Calculated properties

[HSE06 with spin–orbit coupling] As3Ca2Zn2 (No. 12): undoped Seebeck coefficient along the best-conducting direction at 600 K = 166 μV/K, undoped Seebeck coefficient along the best-conducting direction at 900 K = 164 μV/K, Seebeck coefficient S of the undoped material at 600 K along the axis of second-highest conductivity = -336 μV/K, Seebeck coefficient S of the undoped material at 900 K along the axis of second-highest conductivity = -197 μV/K, undoped Seebeck coefficient along the third-best conducting direction at 600 K = -244 μV/K, undoped Seebeck coefficient along the third-best conducting direction at 900 K = -118 μV/K
[r2SCAN] O8Sr6Zr (No. 225): mean on-site force constant Φ_ii of Sr = 126 N/m, mean on-site force constant Φ_ii of Zr = 336 N/m, mean on-site force constant Φ_ii of O = 121 N/m
[r2SCAN] Ge3Nb5 (No. 140): average linear thermal expansion coefficient at 300 K = 7.7 10⁻⁶/K, average linear thermal expansion coefficient between 300 and 1000 K = 8.2 10⁻⁶/K, α_L (full QHA, 300 K) = 8.0 10⁻⁶/K, thermal expansivity due to electrons = 0.1 10⁻⁶/K, Grüneisen parameter γ at 300 K = 1.84, thermal pressure coefficient γ_V at 300 K = 4.3 MPa/K
[r2SCAN+U] spinel ZnFe2O4 (Fd-3m): root-mean-square displacement of Zn along one axis at 298 K = 0.073 angstrom, root-mean-square displacement of Fe along one axis at 298 K = 0.068 angstrom, root-mean-square displacement of O along one axis at 298 K = 0.071 angstrom